* the gas-phase dissociative electron attachment e⁻ + InH2(NH3) → InH(NH3)⁻ (as loosely held pieces) + H: PBE0-D3(BJ)//ωB97X-D3(BJ) (remark: not checked against measurements) 0 K thermochemical limit for the reaction 1.45 eV
* surface V_Si on ScSi(110) (CrB prototype, Si termination), bulk-terminated, minimum-surface-energy termination: GGA-PBEsol (remark: the same calculation in r2SCAN missed its lab check on pure metals' adatoms; this ideal face wouldn't be stable in equilibrium) E_m∥, migration barrier in the [001] direction 0.76 eV, total activation energy of diffusion (E_form + E_mig) in the [001] direction, stoichiometric crystal at 300 °C 1.11 eV
* the gas-phase dissociation C2F3Cl⁺ → C2F3 + Cl⁺, parent molecule: chlorotrifluoroethylene: ωB97M-V//ωB97X-D3(BJ) (remark: not checked against measurements) fragmentation energy at 0 K 7.70 eV
* substitutional N on an O site with added H near the amorphous HfO2/amorphous In3GaZn2O8 interface, within non-crystalline In3GaZn2O8, 6.4 Å from interface no. 1: HSE (remark: one site in one model; includes a wider rearrangement of the stack; the passivant doesn't stay bonded at the defect; not checked against measurements) hydrogen binding energy (positive when bound, relative to the free atom) for a charge-conserving reaction at q = +3 3.99 eV, hydrogen binding energy (positive when bound, relative to the free atom) for a charge-conserving reaction at q = +1 3.68 eV, H binding energy with E_F at the valence band edge of a-In3GaZn2O8 (free-atom reference, positive = bound) 5.44 eV, energy required to remove the H atom to a free atom, with the Fermi level at midgap of amorphous In3GaZn2O8 4.31 eV
* Al6 cluster on Ru(0001), minimum-energy configuration found, non-reacted with the surface: RPBE (remark: the same calculation in r2SCAN+rVV10 missed its lab check; a much lower form may have been missed; a larger cell may hold a lower, longer shape) per-atom dissociation energy of the supported cluster into isolated adatoms 0.27 eV, ΔE for detaching one adatom to infinite separation on the surface 0.61 eV, energy per metal atom referenced to the bulk phase of the metal -0.85 eV, cohesive energy per atom of the adsorbed cluster, including its bonding to the surface, vs. free atoms (positive = bound) 4.01 eV, binding energy relative to separate adsorbed clusters of 4 and 2 atoms (positive if bound) 0.98 eV, binding energy relative to separate adsorbed clusters of 3 and 3 atoms (positive if bound) 0.65 eV
* amorphous Ga-Zn oxide (Ga:Zn = 2:1), O atom (bonded to 2 Ga and 2 Zn; 2.98 Å from the defect) at interstitial H (charge +1; as a hydroxyl; nearest metals Ga at 2.4 Å, Zn at 2.5 Å, Ga at 2.7 Å, Ga at 2.8 Å and Zn at 2.8 Å): HSE06 on r2SCAN geometries (remark: such values missed their lab check; a learned potential made the glass) nuclear quadrupole coupling constant C_Q of ¹⁷O 3.75 MHz
* non-crystalline In-Zn oxide of metal composition In:Zn = 1:3, O atom (bonded to 1 In and 3 Zn; 3.75 Å from the defect) at interstitial H (charge -1; as a hydroxyl; nearest metals Zn at 2.4 Å, In at 2.5 Å, Zn at 2.6 Å, In at 2.6 Å and Zn at 2.8 Å): HSE06 on r2SCAN geometries (remark: such values missed their lab check; a learned potential made the glass; metals trap two of the electrons, and in HSE06 such forms are almost never as stable as charge +1; includes a lasting rearrangement of the glass) nuclear quadrupole coupling constant C_Q of ¹⁷O 3.71 MHz
* Si(100)-(2×1), with one F on each dimer atom, etch step F2(g) → F (on a further Si and a further Si) + F (on the site's own Si), with the surface's Si-Si parted (the first reaction of F2 near the Si-Ge back bond of (*Ge)2SiF2; once the site has reacted with 1 F2; Ge in place of three of the site's Si neighbours), 1.18 nm² cell: r2SCAN+rVV10 ΔZPE_ads (before reaction) 0.02 eV, difference in zero-point vibrational energy between the product and the separated reactants 0.06 eV
* Rh(acac) adsorbed on Rh(211), acac: acetylacetonate: r2SCAN+rVV10//rev-vdW-DF2 (remark: the same calculation in rev-vdW-DF2 missed its lab check; the slab's lower magnetic state isn't used) energy of formation from Rh(s), CH4(g), H2O(g) and H2(g) 4.30 eV
* NbAs (I4_1md, no. 109), free-standing (001) nanofilm (thickness 1.18 nm), thickness: 8 atomic layers, termination: asymmetric (Nb on top), adsorbate: F (ordered, top side only), coverage: 8.3 atoms/nm²: RPBE on rescaled r2SCAN geometries (remark: this method missed its lab check on elements' work functions) mean work function φ (upper and lower surfaces) 5.28 eV
* sinoite (Si2N2O), Al-for-Si substitution neighboring a vacant O site (Al_Si–Va_O), charge 0, spin 1/2, about C1 symmetry, nucleus: O with 2 Si at 1.62 to 1.63 Å, 3.72 Å from the atom with the most spin, mean of 2 alike: PBEsol on HSE06 geometries (remark: this charge is never the stable one) ¹⁷O hyperfine coupling (A_xx + A_yy + A_zz)/3 -4.79 MHz, ¹⁷O anisotropic HFCC A_aniso (A∥ = A_iso + 2A_aniso) -0.59 MHz, eQV_zz/h at the ¹⁷O nucleus -5.10 MHz, ∫(ρ↑ − ρ↓) dV over the atom's Voronoi cell 0.004 electrons
* single copper adatom on W(110) whose surface layer is a quarter Al: r2SCAN+rVV10 (remark: not checked against measurements; the added element's arrangement is assumed) activation energy for adatom hopping along the easiest direction 0.501 eV
* Mo(110) (clean surface), reaction [C6H5N]H* + GaCl3 → [C6H5N]GaCl2* + HCl at a full inhibitor layer of aniline (bound by aniline → C6H6N* + ½ H2; 2.6 per nm²), 1.54 nm² supercell: optB88-vdW//r2SCAN+rVV10 (remark: not checked against measurements) overall reaction energy, separated reactants to separated products 0.50 eV
* non-crystalline RuO2 skin on Ru(0001) carrying 3.8 OH groups per nm² (native oxide of ruthenium, modelled), MoCl5 adsorbed on a full inhibitor layer of acetic acid (bound by AcOH + OH* → C2H3O2* + H2O; 3.8 per nm²), 1.57 nm² supercell: r2SCAN+rVV10 (remark: not checked against measurements; its electronic state is in doubt; one patch of a glass that a learned potential made) adsorption energy of the intact molecule, negative when bound -1.52 eV
* free-standing (110) slab of monoclinic (P21/c) HfO2 with 8 cation layers, 1 O adsorbed as peroxide per 38 Å² cell on each surface: HSE06 on r2SCAN+rVV10 geometries (remark: not checked against measurements; the k-mesh can miss a band edge) ionization energy averaged over both surfaces 7.17 eV, E_vac − E_CBM averaged over both faces 1.79 eV, calculated bandgap energy (counting any surface states) 5.4 eV
* the transition state of the gas-phase ligand exchange Si(CH3)4 + Zn(C2H5)2 → Si(CH2CH3)(CH3)3 + Zn(C2H5)(CH3), singlet path: ωB97X-D3(BJ) incipient Zn–C bond distance 2.08 Å, MBO of the forming Zn–C bond 0.67